Simulation summary

According to GGA-PBEsol, ReLi2Br6 (P-31m) (remark: not the ground state; doubtful: it includes the strain energy of another functional's geometry) has a ΔHf of -1.0 eV atom⁻¹. According to MACE-MPA-0 (machine-learned potential), CrMo3C4 (Imm2) has a ΔHf of 0.0 eV atom⁻¹. At the DFT-LDA level, a sheet of ScPoBr (Pmmn) (1 layer) (remark: doubtful: it includes the strain energy of another functional's geometry) shows a ΔHf of -1.4 eV atom⁻¹. At the GGA-PBEsol level, Ge6S3Se2Te (Cm) shows a ΔHf of -0.2 eV atom⁻¹. At the r2SCAN meta-GGA level, Bi2Ni4Zr3Sb2 (I-42m) shows a ΔHf of -0.6 eV atom⁻¹. At the WC level, SnAl4SiSe2 (I-4) shows a ΔHf of -0.3 eV atom⁻¹. According to r2SCAN meta-GGA, HfTi2CrC4 (C2/m) has a ΔHf of -0.7 eV atom⁻¹. At the PET-OMat-S (machine-learned potential) level, Au2Ag2GeSb3 (P4/mmm) shows a ΔHf of 0.1 eV atom⁻¹. According to HSE06 hybrid DFT, BiSb3Te6 (Imm2) (remark: doubtful: it includes the strain energy of another functional's geometry) has a ΔHf of 0.0 eV atom⁻¹. According to r2SCAN+rVV10, YAgSSe (P21) (remark: doubtful: it includes the strain energy of another functional's geometry) has a ΔHf of -1.5 eV atom⁻¹. At the HSE06 hybrid DFT level, NiBa2O4 (I4/mmm) shows a ΔHf of -1.8 eV atom⁻¹. According to HSE06 hybrid DFT, Bi3Ba (C2/m) (remark: doubtful: it includes the strain energy of another functional's geometry) has a ΔHf of -0.6 eV atom⁻¹. According to PET-OMAD-S (machine-learned potential), CaSb (R3m) has a ΔHf of -0.9 eV atom⁻¹. At the GGA-PBEsol level, Pt8Nb (I4/mmm) shows a ΔHf of -0.4 eV atom⁻¹. At the HSE06 hybrid DFT level, Zn3Hg3Se4Te2 (Cm) shows a ΔHf of -0.5 eV atom⁻¹. According to MACE-MPA-0 (machine-learned potential), Ru6Ta3Mo3Ni4 (Fmm2) has a ΔHf of 0.0 eV atom⁻¹. According to HSE06 hybrid DFT, Ga2AlWHf2 (C2/m) has a ΔHf of -0.4 eV atom⁻¹. According to r2SCAN+SOC, Bi5Sb7 (Cm) (remark: doubtful: it includes the strain energy of another functional's geometry) has a ΔHf of 0.0 eV atom⁻¹. At the PET-OMAD-S (machine-learned potential) level, Ga2MgSiN4 (I-42m) shows a ΔHf of -0.9 eV atom⁻¹. At the MACE-MPA-0 (machine-learned potential) level, Cs4CrTe4 (I-42m) shows a ΔHf of -0.8 eV atom⁻¹. At the PET-OMat-S (machine-learned potential) level, FeTaB4 (P6/mmm) shows a ΔHf of -0.4 eV atom⁻¹. According to r2SCAN meta-GGA, Zn2Pd11NiMo2 (I4/mmm) has a ΔHf of -0.2 eV atom⁻¹. According to LAK, Cu4IrTa (F-43m) (remark: doubtful: it includes the strain energy of another functional's geometry) has a ΔHf of -0.1 eV atom⁻¹. At the mBEEF level, CaMo2O6 (C2/m) (remark: doubtful: it includes the strain energy of another functional's geometry) shows a ΔHf of -2.5 eV atom⁻¹. At the SOGGA11 level, Cd8Sr4Ca3Ba (R3m) (remark: doubtful: it includes the strain energy of another functional's geometry) shows a ΔHf of -0.2 eV atom⁻¹. According to AM05, Cs2CdSbH (P21/m) has a ΔHf of -0.4 eV atom⁻¹. According to GGA-PBEsol, Ti2Zr3Mg (P4/mmm) has a ΔHf of 0.0 eV atom⁻¹. According to r2SCAN+rVV10+SOC, Mo5S7SeTe2 (Cm) (remark: doubtful: it includes the strain energy of another functional's geometry) has a ΔHf of -0.9 eV atom⁻¹. At the HSE06 hybrid DFT level, GaV2Ta (P4/mmm) shows a ΔHf of -0.2 eV atom⁻¹. At the MS-B86bl level, ScLuS2Br2 (Pmm2) (remark: doubtful: it includes the strain energy of another functional's geometry) shows a ΔHf of -1.9 eV atom⁻¹. At the DFT-LDA level, Sc2NiIn2Sn4 (Cmmm) (remark: doubtful: it includes the strain energy of another functional's geometry) shows a ΔHf of -0.4 eV atom⁻¹. According to DFT-LDA, SnSiGe2Se8 (C2) (remark: doubtful: it includes the strain energy of another functional's geometry) has a ΔHf of -0.2 eV atom⁻¹.